With HISS, we obtain for Au5Ag intermetallic (P-6m2) a computed electronic band gap of 0.00 eV.

With DFT-r2SCAN, we obtain for scandium gallium nitride (ScGa4N5) (I4/m) a unit-cell edge length a of 6.711 Å, a lattice constant c of 4.369 Å, a volumetric mass density of 6.648 g/cc and a mean nearest-neighbour distance of 2.056 Å.

Calculations on LiTiIrSn intermetallic (F-43m) with mBEEF yield a volume of 15.1 Å^3/atom.

Calculations on AgIr2Sn2 intermetallic (P-3m1) with DFT-HSE06 yield a bulk modulus K of 154 GPa.